Ge dangling-bond defect of the Ge_2O≡Ge type near the interface of Al2O3 on Ge(001), 0.3 Å into the Ge from interface 2, the lower (001) face of Ge against Al2O3, total charge 0, reaction: Ge-H + HF → Ge-F + H2
functional: r2SCAN+rVV10 + transition-state theory with a kT/h prefactor
remark: one path at one site in one model; the products have a lower arrangement; not checked against measurements
log10 k_−1 (k_−1 in s⁻¹, reverse step, ZPE-corrected) at 125 °C: 5.7
log10 k_−1 (k_−1 in s⁻¹, reverse step, ZPE-corrected) at 400 °C: 8.9

SiO2 on Si0.5Ge0.5(001) strained to Si, Si dangling bond (backed by two Si and one Ge, a centre of the Pb family) near the interface, 0.9 Å into the Si0.5Ge0.5 from interface 1, total charge 0, reaction: Si-F + H2O → Si-OH + HF
functional: HISS + transition-state theory with a kT/h prefactor
remark: one path at one site in one model; not checked against measurements
log10 k_−1 (k_−1 in s⁻¹, reverse step, ZPE-corrected) at 125 °C: 0.3
log10 k_−1 (k_−1 in s⁻¹, reverse step, ZPE-corrected) at 400 °C: 5.7

•Ga≡N3 defect near the interface of Si3N4 on polar-face Al0.25Ga0.75N, 0.6 Å into the Al0.25Ga0.75N from interface 1, the metal face, (0001), of Al0.25Ga0.75N against Si3N4, total charge 0, reaction: Ga-H → bare Ga + H on a nearby anion
functional: HSE06 + transition-state theory with a kT/h prefactor
remark: one path at one site in one model; a route with other bond changes is lower; the products have a lower arrangement; not checked against measurements
log10 k_−1 (k_−1 in s⁻¹, reverse step, ZPE-corrected) at 125 °C: 2.7
log10 k_−1 (k_−1 in s⁻¹, reverse step, ZPE-corrected) at 400 °C: 7.1

oxygen vacancy (V_O) close to the interface between amorphous ZrO2 and amorphous Al2O3, 0.6 Å into the amorphous ZrO2 from interface 1, total charge +2, reaction: H in the O vacancy + H on a nearby anion → the vacancy + H2
functional: r2SCAN + transition-state theory with a kT/h prefactor
remark: one path at one site in one model; the products have a lower arrangement; not checked against measurements
log10 k_−1 (k_−1 in s⁻¹, reverse step, ZPE-corrected) at 125 °C: -1.5
log10 k_−1 (k_−1 in s⁻¹, reverse step, ZPE-corrected) at 400 °C: 4.6

an O vacancy near the interface of amorphous SiO2 on β-Ga2O3(-201), 5.1 Å into the amorphous SiO2 from interface 1, total charge 0, reaction: Si-Si + H2 → Si-H + H-Si
functional: RPBE + transition-state theory with a kT/h prefactor
remark: one path at one site in one model; not checked against measurements
log10 k_−1 (k_−1 in s⁻¹, reverse step, ZPE-corrected) at 125 °C: -15.6
log10 k_−1 (k_−1 in s⁻¹, reverse step, ZPE-corrected) at 400 °C: -3.7

near-interface O vacancy in HfO2/Ge(001), 1.2 Å into the amorphous HfO2 from interface 1, the upper (001) face of Ge against HfO2, total charge +1, reaction: H in the O vacancy → the vacancy + H on a nearby anion
functional: HSE06 + transition-state theory with a kT/h prefactor
remark: one path at one site in one model; the products have a lower arrangement; not checked against measurements
log10 k_−1 (k_−1 in s⁻¹, reverse step, ZPE-corrected) at 125 °C: 8.4
log10 k_−1 (k_−1 in s⁻¹, reverse step, ZPE-corrected) at 400 °C: 10.5

a Si dangling bond (backed by two Si and one O) near the interface of HfO2/SiO2 on Si(001) (model 2), 0.5 Å into the Si from interface 1, the upper (001) face of Si against SiO2, total charge 0, reaction: Si• + HF → Si-F + H
functional: HISS + transition-state theory with a kT/h prefactor
remark: one path at one site in one model; the released atom ends up bonded, not free; an end point may not be fully relaxed; not checked against measurements
log10 k_−1 (k_−1 in s⁻¹, reverse step, ZPE-corrected) at 125 °C: -28.2
log10 k_−1 (k_−1 in s⁻¹, reverse step, ZPE-corrected) at 400 °C: -11.2

near-interface O vacancy in Si4O5N2/Si(001), 0.8 Å into the amorphous Si4O5N2 from interface 1, total charge 0, reaction: among the atoms of Si-Si + HF, a step that breaks F-H and forms Si-F and Si-H
functional: HSE06 + transition-state theory with a kT/h prefactor
remark: one path at one site in one model; a more direct path may be much lower; an end point may not be fully relaxed; may include a change elsewhere in the stack; more than one step, with one saddle converged; the products have a lower arrangement; not checked against measurements
log10 k_−1 (k_−1 in s⁻¹, reverse step, ZPE-corrected) at 125 °C: -26.6
log10 k_−1 (k_−1 in s⁻¹, reverse step, ZPE-corrected) at 400 °C: -10.3

O vacancy near the interface of SiO2 on the polar faces of Al0.25Ga0.75N, 1.4 Å into the amorphous SiO2 from interface 1, the metal face, (0001), of Al0.25Ga0.75N against SiO2, total charge +1, reaction: H in the O vacancy → the vacancy + H on a nearby anion
functional: HSE06 + transition-state theory with a kT/h prefactor
remark: one path at one site in one model; the products have a lower arrangement; not checked against measurements
log10 k_−1 (k_−1 in s⁻¹, reverse step, ZPE-corrected) at 125 °C: -8.0
log10 k_−1 (k_−1 in s⁻¹, reverse step, ZPE-corrected) at 400 °C: 0.8

Si dangling bond back-bonded to three Si atoms near the Al2O3/Si(001) interface, 0.9 Å into the Si from interface 1, the upper (001) face of Si against Al2O3, total charge +1, reaction: Si-H → bare Si + H in a nearby bond
functional: HISS + transition-state theory with a kT/h prefactor
remark: one path at one site in one model; the products have a lower arrangement; the same calculation in HSE06 missed its lab check
log10 k_−1 (k_−1 in s⁻¹, reverse step, ZPE-corrected) at 125 °C: 6.2
log10 k_−1 (k_−1 in s⁻¹, reverse step, ZPE-corrected) at 400 °C: 9.2

a Si dangling bond (backed by three O) near the interface of SiO2 on Si(001) (model 3), 3.6 Å into the amorphous SiO2 from interface 2, total charge 0, reaction: Si• + H2S → Si-SH + H
functional: HISS + transition-state theory with a kT/h prefactor
remark: one path at one site in one model; not checked against measurements
log10 k_−1 (k_−1 in s⁻¹, reverse step, ZPE-corrected) at 125 °C: 10.0
log10 k_−1 (k_−1 in s⁻¹, reverse step, ZPE-corrected) at 400 °C: 11.4

a regular O atom near the interface of Al2O3 on cation-terminated In0.5Ga0.5As(001), 0.6 Å into the amorphous Al2O3 from interface 1, the upper cation-terminated (001) face of In0.5Ga0.5As against Al2O3, total charge +1, reaction: H in a bond of the channel → H on the interface's O
functional: r2SCAN + transition-state theory with a kT/h prefactor
remark: one path at one site in one model; the bonds that change differ from those named; not checked against measurements
log10 k_−1 (k_−1 in s⁻¹, reverse step, ZPE-corrected) at 125 °C: 3.3
log10 k_−1 (k_−1 in s⁻¹, reverse step, ZPE-corrected) at 400 °C: 7.4